First-principles data

1. α-cristobalite SiO2(101) with 4.9 single silanols per nm², etch step (*O)SiF2(CH3) + HF(g) + H2O(g) → *OH + H2O(g) + SiF3(CH3)(g) (HF breaking the last Si-O back bond, with H2O as the proton's relay), 1.63 nm² cell: rev-vdW-DF2//r2SCAN+rVV10 (remark: r2SCAN+rVV10 missed its lab check on barriers) activation barrier (from the adsorbed state) 0.95 eV, transition-state energy (relative to the separated reactants) -0.41 eV, reverse barrier (from the adsorbed products) 0.60 eV, overall barrier (largest rise from any state to a later one, desorption included) 1.32 eV
2. β-phase Si3N4(0001) with mixed surface termination, 6.0 NH2 plus 6.0 NH per nm², etch step (*N)2SiF2 + HF(g) + HF(g) → (*N)SiF3 + *NH + HF(g) (HF breaking the Si-N back bond, with a second HF as the proton's relay; once the site has reacted with 1 HF; the site also has a dative bond to *NH2), surface area of 1.50 nm² per cell: RPBE//r2SCAN+rVV10 (remark: r2SCAN+rVV10 missed its lab check on barriers; a barrierless path may exist; a higher saddle may lie on the way; a lower path may exist; the saddle covers only a later part of the step) activation barrier (from the adsorbed state) 1.68 eV, transition-state energy (relative to the separated reactants) 0.68 eV
3. AlN(10-10), otherwise clean, reaction GaCl2* → GaCl* + Cl* (decomposition of an adsorbed fragment; the group's Cl moves to a surface Al atom that is three or more bonds from its site, and its Ga atom bonds to a surface N atom that is two bonds from its site) at two bonded surface atoms (Al-H and N-GaCl2), in-plane supercell area of 1.23 nm²: RPBE//r2SCAN+rVV10 (remark: r2SCAN+rVV10 missed its lab check on barriers; the surface rearranged as it relaxed) activation barrier (from the start of the path) 0.09 eV, reverse barrier 0.01 eV
4. stepped Si(001)-(2×1) with rebonded SB steps, H-terminated except at the reaction site, reaction SiH2Br2(g) → SiH2Br* + Br* (dissociative adsorption) at two neighbouring rebonded atoms at a step's foot (bare Si and bare Si), A = 4.73 nm² per surface cell: RPBE//r2SCAN+rVV10 (remark: r2SCAN+rVV10 missed its lab check on barriers; a lower path may exist) activation barrier (from the adsorbed state) 0.02 eV, transition-state energy (relative to the separated reactants) 0.10 eV, reverse barrier 2.10 eV, overall barrier (largest rise from any state to a later one) 0.10 eV